Computed values

α-cristobalite SiO2(101) surface with 2.4 OSi(CH3)3 and 2.4 OH groups per nm², surface C atom (bonded to 3 H, and to C of the adsorbate; 0.1 Å below the adsorbate-free surface's top heavy atom) beside reacted MeCHO (turned into C3H7O (with CH3 from the slab, on Si)), coverage 0.61 per nm² by HSE06 ΔSCF on r2SCAN+rVV10 geometries (remark: its lab check passed, but had no case like this; one of several forms of this termination; other products may be lower) -> C 1s core ionization energy (relative to the vacuum level of the surface with no adsorbate, calibrated using one experimental peak) 289.68 eV
alpha-Al2O3, defect pair of a germanium-on-aluminum substitution and the hydrogen interstitial, charge -2, C3 symmetry, local vibrational mode: the highest of 2, mainly a stretch of Ge-H by r2SCAN -> mode kinetic energy fraction on the defect H 0.99, vibration angle of the defect's H atom with respect to the c-axis 0 °
O on an outer site of N in free-standing monolayer WSi2N4 by rev-vdW-DF2 (remark: such values missed their lab check) -> ε(+/−) − E_v 1.49 eV, E_c − ε(+/−) 0.59 eV, vacuum-aligned ε(+1/-1) -3.85 eV
4-layer stack of H-MoTe2 in AbA CaC AbA BaB stacking, sites lettered from the bottom, anions in capitals by r2SCAN+rVV10 -> fixed lattice constant (a = a_monolayer) 3.536 Å
OH-terminated wz-CoO(0001), 5.7 bridge-bonded OH per nm², a model for cobalt's native oxide, tricarbonyl(trimethylenemethane)ruthenium adsorbed on a full inhibitor layer of acetic acid (bound by AcOH + OH* → C2H3O2* + H2O; 5.7 per nm²), less one molecule per cell,, 1.40 nm² cell by transition-state theory on rev-vdW-DF2//r2SCAN+rVV10 (remark: not checked against measurements; this method nearly closes the oxide's gap; with estimated vibrations) -> 150 °C rate constant for desorption as the intact molecule, as log10(k/s⁻¹) 12.1
gaseous Mo(NtBu)Br⁺, triplet, cation of: bromo(tert-butylimido)molybdenum by B2GP-PLYP-D3(BJ)//ωB97X-D3(BJ) (remark: the singlet is spin-contaminated, so the true gap is probably about twice this; spin-contaminated) -> electronic energy of the singlet state with respect to the triplet state 0.04 eV
the aqueous cleavage of the Ge-Si bond of GeH-Si at a corner of a ten-atom cage cut from silicon and capped with H, as on a (111) face, with Si elsewhere (a cluster model of SiGe) by water, 3 further explicit waters, in pure water, direct path with no adduct by ωB97M-V/SMD//B3LYP-D4 (remark: this method missed its lab check; in ωB97M-V/SMD it lies below a neighboring minimum, so is no barrier from that side) -> Gibbs free energy change from the isolated reactants to the second transition state (hydrogen transfer) at 25 °C 169.5 kJ/mol
the gas-phase dissociative electron attachment e⁻ + ZrCl(OH)2 → Zr(OH)2⁻ + Cl by B2GP-PLYP-D3(BJ)//ωB97X-D3(BJ) (remark: not checked against measurements) -> thermochemical threshold at 0 K 4.91 eV
dangling bond on a Si atom back-bonded to three Si, near the interface between SiO2 and Si-strained Si0.75Ge0.25(001), 0.8 Å into the Si0.75Ge0.25 from interface 2, total charge +1, reaction: Si-H → bare Si + H in a nearby bond by HISS (remark: one path at one site in one model; the products have a lower arrangement; the same calculation in HSE06 missed its lab check) -> E_TS − E_FS 0.78 eV
the gas-phase reaction SnCl4 + H2S → SnCl3(SH) + HCl by ωB97M(2)//PBE0-D3(BJ) (remark: not checked against measurements) -> reaction enthalpy at 298 K 16.8 kJ/mol
amorphous In-Ga-Zn oxide (In:Ga:Zn = 3:1:2), O atom (bonded to 1 In, 1 Ga and 1 Zn at 1.81 to 2.09 Å), defect-free, quenched sample 6 by r2SCAN with semicore states (remark: such values missed their lab check; a learned potential made the glass) -> ¹⁷O quadrupolar coupling constant C_Q 4.80 MHz
wurtzite GaN (P63mc), Mn migration by the interstitial mechanism, path: the lowest for long-range travel within one plane, charge +2 by PBEsol (remark: a rival form or path lies close; the supercell may bias an open shell's anisotropy; not checked against measurements) -> slope of migration energy vs. tensile biaxial strain in the (001) plane 64 meV/%, (∂E_m/∂ε)_min over orientations, uniaxial stress along [100], tension positive 17 meV/%, maximum strain derivative of the migration barrier over orientations, uniaxial stress along [100] (tensile strain positive) 30 meV/%
the aqueous cleavage of the Si-O bond of Si(OH)2-O in the ring Si(OH)2O(Si(OH)2O) (a cluster model of strained SiO2) by HF2⁻, 3 further explicit waters, etchant at 1 mol/L, associative path by LC-ωPBE-D3(BJ)/SMD//B3LYP-D4 (remark: this method missed its lab check) -> Gibbs energy change ΔG for forming the prereaction complex from the separated reactants at 25 °C -3.6 kJ/mol, Gibbs free energy change at 25 °C from the separated reactants to transition state 1 (Si-F bond-forming step) 19.5 kJ/mol, ΔG(INT) vs. separated reactants (adduct, 25 °C) -36.1 kJ/mol, ΔG_TS2 (Si-O breaking + H transfer, T = 25 °C, relative to the free reactants) -31.6 kJ/mol, ΔG of the product complex vs. separated reactants (25 °C) -92.1 kJ/mol
orthorhombic Ni5Al3 (#65), Ni_Al-V_Al pair, with the a axis shorter than b by PBEsol + transition-state theory with r2SCAN vibrations (remark: the same calculation in r2SCAN missed its lab check on diffusion in compounds; a lower form of the defect may exist) -> log₁₀ of the defect's own diffusivity parallel to c (cm²/s, not multiplied by defect concentration) at 300 °C -15.3
H transfer from adsorbed H2O to adsorbed acac, giving Hacac* + OH*, on Ru(10-11), Hacac: acetylacetone (enol), acac: acetylacetonate by optB88-vdW//rev-vdW-DF2 (remark: the same calculation in rev-vdW-DF2 missed its lab check; the saddle is mainly another motion than the bond's breaking) -> E_act vs. separately adsorbed reactants 0.47 eV
β-Si3N4(0001) (6.0 NH2/nm², 6.0 NH/nm²), Se atom (in HSe, which has no bond to the surface; bonded to H; accepting 4 H bonds from N) of reacted H2Se (split into HSe (with no bond to the surface) and H (on N)), coverage 0.67 per nm² by r2SCAN+rVV10 (remark: other products may be lower) -> Se-H bond distance 1.47 Å, length of the shortest hydrogen bond accepted from N (H to acceptor) 2.10 Å, z − z(top heavy atom of the adsorbate-free surface) 2.0 Å